DFT results

GLLB-SC predicts that a sheet of Janus SnSSe in P3m1 (2 layers) has a hole mass (harmonic mean over directions) of 0.437 m_e.
r²SCAN predicts that BaCa3Ge2 in Pmc21 has a hole mass (harmonic mean over directions) of 0.437 m_e.
rSCAN gives Pb5S3Te2 in R-3m a hole mass (harmonic mean over directions) of 0.172 m_e.
LDA predicts that CsPdBr3 in C2/c (remark: doubtful) has a hole mass (harmonic mean over directions) of 3.354 m_e.
r2SCAN+D3(BJ) predicts that Sb4Te3SeBr4 in P3m1 has a hole mass (harmonic mean over directions) of 0.970 m_e, a shear modulus (Hill average) of 13.24 GPa, a Young's modulus (Hill average) of 33.31 GPa, an elastic constant C11 of 58.45 GPa, an elastic constant C12 of 16.56 GPa and an elastic constant C13 of 11.59 GPa.
rSCAN predicts that Cd2Si2PAs3 in C2 has a hole mass (harmonic mean over directions) of 0.191 m_e.
SG4 predicts that Mg2CdHgZn4Te8 in Amm2 has a hole mass (harmonic mean over directions) of 0.215 m_e and an energy of mixing from MgCdZn2Te4 and MgHgZn2Te4 in the I-42m structure of -0.008 meV/atom.
r2SCAN+D3(BJ) predicts that K3NbSe2Te2 in Fmm2 has a hole mass (harmonic mean over directions) of 0.763 m_e.
r²SCAN gives Li2ZnGeO4 in Pmn21 a hole mass (harmonic mean over directions) of 1.393 m_e.
r²SCAN gives scheelite LuNbO4 in I41/a a hole mass (harmonic mean over directions) of 2.060 m_e.
rVV10 predicts that Sn3PtS8 in P-3m1 has a hole mass (harmonic mean over directions) of 0.437 m_e, a shear modulus (Hill average) of 24.32 GPa, a Young's modulus (Hill average) of 60.91 GPa, an elastic constant C11 of 133.9 GPa, an elastic constant C12 of 36.40 GPa and an elastic constant C13 of 19.91 GPa.
r2SCAN+D3(BJ) predicts that Mo3S2Se3Te in Cm has a hole mass (harmonic mean over directions) of 0.931 m_e.